Calculations on Be$_{2}$Pb$_{3}$S$_{3}$Se$_{2}$ (R-3m) with hybrid DFT (HSE06) yield a density of states N(E) averaged over approximately E$_{F}$ ± 0.2 eV of 0.053 states/eV per atom. With r2SCAN-L, we obtain for Ta4Nb3 (P6/mmm) (-1.2% biaxial strain in the (0001) plane) a density of states N(E) averaged over approximately E$_{F}$ ± 0.2 eV of 0.898 states/eV per atom and an average in-plane stress (σ$_{xx}$ + σ$_{yy}$)/2 (tensile > 0) of -3.703 GPa. Calculations on Sc3S (Cmcm) with rMS-RPBEl yield a density of states N(E) averaged over approximately E$_{F}$ ± 0.2 eV of 0.883 states/eV per atom. With DFT (r2SCAN), we obtain for WPd$_{2}$Ag (P4/mmm) (+1.5% biaxial strain in the (001) plane) a density of states N(E) averaged over approximately E$_{F}$ ± 0.2 eV of 0.443 states/eV per atom, a Fermi-surface average of v$_{F}$ of 5.753 10⁵ m/s, a strain-induced change in total energy of 6.233 meV atom⁻¹ and an average in-plane stress (σ$_{xx}$ + σ$_{yy}$)/2 (tensile > 0) of 4.272 GPa. Calculations on TaCo (Pm-3m) with DFT (r2SCAN) (remark: not the ground state) yield a density of states N(E) averaged over approximately E$_{F}$ ± 0.2 eV of 0.296 states/eV per atom, a Fermi-surface average of v$_{F}$ of 4.746 10⁵ m/s, an electron spin polarization in an energy window around E$_{F}$ of 35.53 % and a maximum local spin moment of 1.681 μ_B. Calculations on Ca2LaSc (P4mm) (on the lattice of Ca2LaY) with DFT (LDA) yield a density of states N(E) averaged over approximately E$_{F}$ ± 0.2 eV of 1.352 states/eV per atom and a Fermi-surface average of v$_{F}$ of 1.457 10⁵ m/s. Calculations on Ta$_{2}$Si$_{3}$C$_{4}$Ge (I-4m2) (-4.5% biaxial strain in the (110) plane) with hybrid DFT (HSE06) yield a density of states N(E) averaged over approximately E$_{F}$ ± 0.2 eV of 0.371 states/eV per atom and an average in-plane stress (σ$_{xx}$ + σ$_{yy}$)/2 (tensile > 0) of -9.531 GPa. With HISS+SOC, we obtain for Sc$_{3}$PdGa$_{5}$ (P-62m) a density of states N(E) averaged over approximately E$_{F}$ ± 0.2 eV of 0.181 states/eV per atom.